Calculated properties

Task: estimate the harmonic transition-state theory on RPBE//rev-vdW-DF2 result for the reaction Ru(CH2CHCHCH2)(PhEt)* + O* → Ru(PhEt)* + CH2CHCHCH2O* on Ru(0001) precovered with 5.0 O per nm² (1.59 nm² cell, PhEt: ethylbenzene) (remark: a pose with a barely broken bond is lower; an adsorbed state may be short-lived; the barrier may be far too high, as the path may not begin at the reactant's lowest pose; only an estimate, as no saddle converged; may be too fast, as any rise to the separated fragments isn't counted).
Answer: log10 of the forward rate constant in site⁻¹ s⁻¹ at 200 °C and unit coverages -3.8, log10 of the forward rate constant in site⁻¹ s⁻¹ at 300 °C and unit coverages -0.7 and log10 of the forward rate constant in site⁻¹ s⁻¹ at 400 °C and unit coverages 1.5

Task: estimate the harmonic transition-state theory on r2SCAN+rVV10//rev-vdW-DF2 result for the decomposition of SiH3CH3* to CH3* + SiH3* on Si-terminated CoSi2(111) with an overlayer of 16.1 Si atoms nm⁻² (in-plane cell area 1.12 nm²) (remark: the same calculation in rev-vdW-DF2 missed its lab check on clean surfaces' barriers).
Answer: log10 k_fwd (s⁻¹) at 200 °C -3.3, log10 k_fwd (s⁻¹) at 300 °C -0.8, log10 k_fwd (s⁻¹) at 400 °C 0.9, log10(k_rev/s⁻¹) at 300 °C, per site at unit coverages -11.2 and log₁₀ of the surface reaction probability per collision from the gas phase at 300 °C -13.4

Q: What does harmonic transition-state theory on r2SCAN+rVV10//rev-vdW-DF2 give for the dissociation of adsorbed Mo(NH)(PF3) into adsorbed MoN(PF3) and H on Mo/N-terminated β-Mo2N(001) (remark: the same calculation in rev-vdW-DF2 missed its lab check on barriers)?
A: The log10 k_fwd (s⁻¹) at 200 °C is -0.7, the log10 k_fwd (s⁻¹) at 300 °C is 1.7 and the log10 k_fwd (s⁻¹) at 400 °C is 3.5.

Task: estimate the harmonic transition-state theory on optB88-vdW//rev-vdW-DF2 result for the reaction CH2CH* → CH2* + CH* on Rh(100) (remark: the same calculation in rev-vdW-DF2 missed its lab check on barriers).
Answer: log10 k_fwd (s⁻¹) at 200 °C 1.8, log10 k_fwd (s⁻¹) at 300 °C 3.8, log10 k_fwd (s⁻¹) at 400 °C 5.2 and log10(k_rev/s⁻¹) at 300 °C, per site at unit coverages 0.4

Task: estimate the harmonic transition-state theory on RPBE//rev-vdW-DF2 result for the reaction Co(Me-amd)2* → Co(CH3NC(CH3)NCH2)(Me-amd)* + H* on Co/Si-terminated CoSi(100) precovered with 3.8 I per nm² (1.56 nm² cell, Me-amd: N,N'-dimethylacetamidinate) (remark: the barrier may be far too high, as the path may not begin at the reactant's lowest pose; the search may have missed a lower arrangement of the layer; may be too fast, as any rise to the separated fragments isn't counted).
Answer: log10 k_fwd (s⁻¹) at 200 °C -7.8, log10 k_fwd (s⁻¹) at 300 °C -4.0 and log10 k_fwd (s⁻¹) at 400 °C -1.4

Task: estimate the harmonic transition-state theory on RPBE//rev-vdW-DF2 result for the reaction Al(CH3)2Cl* → Al(CH3)Cl* + CH3* on Al/Ir-terminated IrAl(110) precovered with 15.6 Ir per nm² (1.02 nm² cell) (remark: a bond is so stretched that an adsorbate may be little more than its pieces; an adsorbed state may be short-lived; it may split as it lands; may be too fast, as any rise to the separated fragments isn't counted; further bonds break past the saddle).
Answer: log10 k_fwd (s⁻¹) at 200 °C 12.7, log10 k_fwd (s⁻¹) at 300 °C 12.8 and log10 k_fwd (s⁻¹) at 400 °C 12.9

Q: What does harmonic transition-state theory on RPBE//rev-vdW-DF2 give for the reaction CHCHCHCHCH* → CHCHCHCHC* + H* on Si-terminated Mo5Si3(110)?
A: The log10 k_fwd (s⁻¹) at 200 °C is 5.4, the log10 k_fwd (s⁻¹) at 300 °C is 6.8, the log10 k_fwd (s⁻¹) at 400 °C is 7.8 and the log10(k_rev/s⁻¹) at 300 °C, per site at unit coverages is 4.6.

Task: estimate the harmonic transition-state theory on r2SCAN+rVV10//rev-vdW-DF2 result for the elementary reaction ZrCl4(ads) + AlI2(ads) → AlClI2(ads) + ZrCl3(ads) on the Al-terminated (110) surface of ZrAl3 (D0_23) (remark: the same calculation in rev-vdW-DF2 missed its lab check on barriers; close to its periodic image, so may depend on the cell's size).
Answer: log10 of the forward rate constant in site⁻¹ s⁻¹ at 200 °C and unit coverages 0.4, log10 of the forward rate constant in site⁻¹ s⁻¹ at 300 °C and unit coverages 2.7, log10 of the forward rate constant in site⁻¹ s⁻¹ at 400 °C and unit coverages 4.3 and log10(k_rev/s⁻¹) at 300 °C, per site at unit coverages 7.5

Task: estimate the harmonic transition-state theory on optB88-vdW//rev-vdW-DF2 result for SiH3SiH2SiH2* → SiH3SiH2* + SiH2* on HfSi(210) (Si-term., b < c < a) (remark: the same calculation in rev-vdW-DF2 missed its lab check on barriers; an adsorbate has partly split; the saddle has no imaginary mode on a rigid slab).
Answer: log10 k_fwd (s⁻¹) at 200 °C 10.5, log10 k_fwd (s⁻¹) at 300 °C 11.0, log10 k_fwd (s⁻¹) at 400 °C 11.3 and log10(k_rev/s⁻¹) at 300 °C, per site at unit coverages 8.5

Task: estimate the harmonic transition-state theory on r2SCAN+rVV10//rev-vdW-DF2 result for the reaction Al(Me-amd)(CH3)2* → Al(Me-amd)(CH3)* + CH3* on Al/Ru-terminated RuAl(110) (Me-amd: N,N'-dimethylacetamidinate) (remark: the same calculation in rev-vdW-DF2 missed its lab check on barriers; the slab's lower magnetic state isn't used).
Answer: log10 k_fwd (s⁻¹) at 200 °C 10.1, log10 k_fwd (s⁻¹) at 300 °C 10.6, log10 k_fwd (s⁻¹) at 400 °C 10.9, log10(k_rev/s⁻¹) at 300 °C, per site at unit coverages 6.2 and log₁₀ of the surface reaction probability per collision from the gas phase at 300 °C 0.0

Task: estimate the harmonic transition-state theory on r2SCAN+rVV10//rev-vdW-DF2 result for the reaction of adsorbed Al(C2H5)3 with adsorbed CuI to form adsorbed Al(C2H5)3I and an adsorbed copper atom on Al/Cu-terminated η2-CuAl(001), with cell axes ordered b < c < a (remark: the same calculation in rev-vdW-DF2 missed its lab check on barriers; only an estimate, as no saddle converged).
Answer: log10 of the forward rate constant in site⁻¹ s⁻¹ at 200 °C and unit coverages 3.4, log10 of the forward rate constant in site⁻¹ s⁻¹ at 300 °C and unit coverages 5.2, log10 of the forward rate constant in site⁻¹ s⁻¹ at 400 °C and unit coverages 6.4 and log10(k_rev/s⁻¹) at 300 °C, per site at unit coverages 13.1

Q: What does harmonic transition-state theory on optB88-vdW//rev-vdW-DF2 give for the surface reaction H2O* → OH* + H* over Ir(111) at a Me-amd coverage of 2.5 per nm² (1.61 nm² cell, Me-amd: N,N'-dimethylacetamidinate) (remark: the same calculation in rev-vdW-DF2 missed its lab check on clean surfaces' barriers)?
A: The log10 k_fwd (s⁻¹) at 200 °C is 3.5, the log10 k_fwd (s⁻¹) at 300 °C is 4.8, the log10 k_fwd (s⁻¹) at 400 °C is 5.7, the log10(k_rev/s⁻¹) at 300 °C, per site at unit coverages is 7.8 and the log10(reaction probability per collision from the gas) at 300 °C, site blocking by the layer ignored is -4.3.

Task: estimate the harmonic transition-state theory on RPBE//rev-vdW-DF2 result for the surface step Pt(CH3)2(CO)2* + O* → Pt(CH3)2(CO)* + CO2* on the (111) face of platinum.
Answer: log10 of the forward rate constant in site⁻¹ s⁻¹ at 200 °C and unit coverages 1.2, log10 of the forward rate constant in site⁻¹ s⁻¹ at 300 °C and unit coverages 3.3, log10 of the forward rate constant in site⁻¹ s⁻¹ at 400 °C and unit coverages 4.7 and log10(k_rev/s⁻¹) at 300 °C, per site at unit coverages -8.3

Task: estimate the harmonic transition-state theory on RPBE//rev-vdW-DF2 result for the reaction SiHCl3* → SiCl3* + H* on Si-terminated C54-TiSi2(111) precovered with 10.3 Cl per nm² (1.36 nm² cell) (remark: the surface itself rearranges; the layer rearranges into a lower form than its reference; the layer has a lower arrangement that the search missed; the barrier may be too high, as the path starts above the reactants' lowest state; counts from the reactant's rearranged layer; the top may be too high, as its layer is in a higher form than the reactant's; may include a further rebuilding of the surface; a lower path, on which other bonds change too, may exist; may be too fast, as any rise to the separated fragments isn't counted; the reactant is unbound in this method, so this means little).
Answer: log10 k_fwd (s⁻¹) at 200 °C -5.3, log10 k_fwd (s⁻¹) at 300 °C -2.1 and log10 k_fwd (s⁻¹) at 400 °C 0.2

Q: What does harmonic transition-state theory on optB88-vdW//rev-vdW-DF2 give for the reaction Hf(NH2)F2* → Hf(HF)(NH)F* on Hf/N-terminated HfN(100) (remark: the same calculation in rev-vdW-DF2 missed its lab check on barriers; no saddle, and the path may rise further)?
A: The log10 k_fwd (s⁻¹) at 200 °C is -14.7, the log10 k_fwd (s⁻¹) at 300 °C is -9.7, the log10 k_fwd (s⁻¹) at 400 °C is -6.1 and the decadic logarithm of the backward rate coefficient in s⁻¹ at 300 °C is 8.1.

Q: What does harmonic transition-state theory on r2SCAN+rVV10//rev-vdW-DF2 give for HBr* → Br* + H* on Br-precovered Mo(321) (7.2 Br atoms/nm²) (in-plane cell area 1.11 nm²) (remark: the same calculation in rev-vdW-DF2 missed its lab check on clean surfaces' barriers; the saddle is mainly another motion than the bond's breaking)?
A: The log10 k_fwd (s⁻¹) at 200 °C is 11.7, the log10 k_fwd (s⁻¹) at 300 °C is 11.9, the log10 k_fwd (s⁻¹) at 400 °C is 12.1 and the log10(k_rev/s⁻¹) at 300 °C, per site at unit coverages is -6.7.

Q: What does harmonic transition-state theory on r2SCAN+rVV10//rev-vdW-DF2 give for the reaction Ti(NH2)Cp2* → TiCp2* + NH2* on N/Ti-terminated TiN(100) (remark: the same calculation in rev-vdW-DF2 missed its lab check on barriers)?
A: The log10 k_fwd (s⁻¹) at 200 °C is -3.8, the log10 k_fwd (s⁻¹) at 300 °C is -0.8, the log10 k_fwd (s⁻¹) at 400 °C is 1.3 and the log10(k_rev/s⁻¹) at 300 °C, per site at unit coverages is 10.6.

Q: What does harmonic transition-state theory on r2SCAN+rVV10//rev-vdW-DF2 give for the reaction Al(CH3CH(CH2)CH3)3* → Al(CH3CH(CH2)CH3)2* + CH3CH(CH2)CH3* on Al/Cu-terminated θ-CuAl2(101) (remark: the same calculation in rev-vdW-DF2 missed its lab check on barriers)?
A: The log10 k_fwd (s⁻¹) at 200 °C is 11.9, the log10 k_fwd (s⁻¹) at 300 °C is 11.9, the log10 k_fwd (s⁻¹) at 400 °C is 11.9, the log10(k_rev/s⁻¹) at 300 °C, per site at unit coverages is 4.4 and the log₁₀ of the surface reaction probability per collision from the gas phase at 300 °C is 0.0.

Q: What does harmonic transition-state theory on RPBE//rev-vdW-DF2 give for SiClI* → SiCl* + I* on the Sc/Si-terminated ScSi(010) surface (lattice constants c < a < b)?
A: The log10 k_fwd (s⁻¹) at 200 °C is 10.6, the log10 k_fwd (s⁻¹) at 300 °C is 10.9 and the log10 k_fwd (s⁻¹) at 400 °C is 11.2.

Task: estimate the harmonic transition-state theory on rev-vdW-DF2 result for Si2H6* → SiH3SiH2* + H* on the Si-terminated tetragonal WSi2(112) surface with 4.8 CH3/nm² preadsorbed (in-plane cell area 1.24 nm²) (remark: this method missed its lab check on clean surfaces' barriers).
Answer: log10 k_fwd (s⁻¹) at 200 °C 3.3, log10 k_fwd (s⁻¹) at 300 °C 4.6, log10 k_fwd (s⁻¹) at 400 °C 5.5 and log10(reaction probability per collision from the gas) at 300 °C, site blocking by the layer ignored -8.8

Q: What does harmonic transition-state theory on optB88-vdW//rev-vdW-DF2 give for the TaN(10-11) surface reaction Ta(NH2)I4* → Ta(NH2)I3* + I* (ε phase, N-terminated slab) (remark: the same calculation in rev-vdW-DF2 missed its lab check on barriers)?
A: The log10 k_fwd (s⁻¹) at 200 °C is 11.8, the log10 k_fwd (s⁻¹) at 300 °C is 11.9, the log10 k_fwd (s⁻¹) at 400 °C is 11.9 and the log10(k_rev/s⁻¹) at 300 °C, per site at unit coverages is 0.6.

Task: estimate the harmonic transition-state theory on optB88-vdW//rev-vdW-DF2 result for SiH3Cl* ⟶ SiH2Cl* + H* on a 5.1 nm⁻² F-precovered, Si-terminated IrSi(011) surface (b < a < c) (in-plane cell area 1.57 nm²) (remark: the same calculation in rev-vdW-DF2 missed its lab check on clean surfaces' barriers; it may split as it lands).
Answer: log10 k_fwd (s⁻¹) at 200 °C 10.6, log10 k_fwd (s⁻¹) at 300 °C 10.9 and log10 k_fwd (s⁻¹) at 400 °C 11.1

Task: estimate the harmonic transition-state theory on rev-vdW-DF2 result for the reaction SiCl4* → SiCl3* + Cl* on Si-terminated PtSi(011) (axes b < a < c) precovered with 5.7 Cl per nm² (in-plane cell area 1.58 nm²) (remark: this method missed its lab check on clean surfaces' barriers; the surface itself rearranges; the barrier may be too high, as the path starts above the reactants' lowest state; the saddle has no imaginary mode on a rigid slab; the layer rearranges into a higher form than its reference, and a lower one may exist; may be too fast, as any rise to the separated fragments isn't counted).
Answer: log10 k_fwd (s⁻¹) at 200 °C -10.4, log10 k_fwd (s⁻¹) at 300 °C -6.5 and log10 k_fwd (s⁻¹) at 400 °C -3.8

Q: What does harmonic transition-state theory on r2SCAN+rVV10//rev-vdW-DF2 give for the elementary step Si2Cl6(ads) → SiCl2SiCl3(ads) + Cl(ads) on Ni-terminated δ-Ni2Si(100) (cell axes b < a < c) at Ni precoverage of 22.9 nm⁻² (in-plane cell area 1.05 nm²) (remark: the same calculation in rev-vdW-DF2 missed its lab check on clean surfaces' barriers; may include the slab's own magnetism; the saddle is mainly another motion than the bond's breaking; may be too fast, as any rise to the separated fragments isn't counted)?
A: The log10 k_fwd (s⁻¹) at 200 °C is 11.6, the log10 k_fwd (s⁻¹) at 300 °C is 11.7, the log10 k_fwd (s⁻¹) at 400 °C is 11.8 and the log₁₀ of the surface reaction probability per collision from the gas phase at 300 °C is 0.0.

Q: What does harmonic transition-state theory on rev-vdW-DF2 give for Co(acac)3* → Co(CH3C(O)CHC(CH2)O)(acac)2* + H* on Co(0001) (acac: acetylacetonate) (remark: this method missed its lab check on barriers; close to its periodic image, so may depend on the cell's size; the barrier may be far too high, as the path may not begin at the reactant's lowest pose; it probably has a faster way to split)?
A: The log10 k_fwd (s⁻¹) at 200 °C is 7.1, the log10 k_fwd (s⁻¹) at 300 °C is 8.0, the log10 k_fwd (s⁻¹) at 400 °C is 8.7, the log10(k_rev/s⁻¹) at 300 °C, per site at unit coverages is 5.1 and the log₁₀ of the surface reaction probability per collision from the gas phase at 300 °C is 0.0.

Task: estimate the harmonic transition-state theory on RPBE//rev-vdW-DF2 result for the reaction Al(Me-amd)(C2H5)2* → Al(C2H5)2* + Me-amd* on Al-terminated Ni2Al3(10-11) (Me-amd: N,N'-dimethylacetamidinate).
Answer: log10 k_fwd (s⁻¹) at 200 °C 5.3, log10 k_fwd (s⁻¹) at 300 °C 6.8, log10 k_fwd (s⁻¹) at 400 °C 7.9, log10(k_rev/s⁻¹) at 300 °C, per site at unit coverages -1.4 and log₁₀ of the surface reaction probability per collision from the gas phase at 300 °C -12.3

Q: What does harmonic transition-state theory on RPBE//rev-vdW-DF2 give for I elimination from adsorbed SiH2I2 to adsorbed SiH2I on Si-terminated Mo3Si(110) already carrying 5.9 I/nm² (in-plane cell area 1.35 nm²) (remark: only an estimate, as no saddle converged; the reactant is unbound in this method, so this means little)?
A: The log10 k_fwd (s⁻¹) at 200 °C is -16.1, the log10 k_fwd (s⁻¹) at 300 °C is -11.2 and the log10 k_fwd (s⁻¹) at 400 °C is -7.7.

Q: What does harmonic transition-state theory on RPBE//rev-vdW-DF2 give for dissociation of adsorbed Si2H6 into 2 adsorbed SiH3 on the Si-terminated NiSi2(111) surface precovered with 15.6 Si per nm² (in-plane cell area 1.15 nm²) (remark: the reactant is unbound in this method, so this means little)?
A: The log10 k_fwd (s⁻¹) at 200 °C is -1.8, the log10 k_fwd (s⁻¹) at 300 °C is 0.5 and the log10 k_fwd (s⁻¹) at 400 °C is 2.2.

Q: What does harmonic transition-state theory on RPBE//rev-vdW-DF2 give for the reaction Mo(N(CH3)2)4* + H* → Mo(N(CH3)2)3* + HN(CH3)2* on Si-terminated tetragonal MoSi2(112) precovered with 4.8 H per nm² (in-plane cell area 1.65 nm²) (remark: the barrier may be too low, as DFT didn't follow the whole path; DFT didn't follow the whole path; may be too fast, as any rise to the separated fragments isn't counted)?
A: The log10 of the forward rate constant in site⁻¹ s⁻¹ at 200 °C and unit coverages is -2.5, the log10 of the forward rate constant in site⁻¹ s⁻¹ at 300 °C and unit coverages is 0.2 and the log10 of the forward rate constant in site⁻¹ s⁻¹ at 400 °C and unit coverages is 2.1.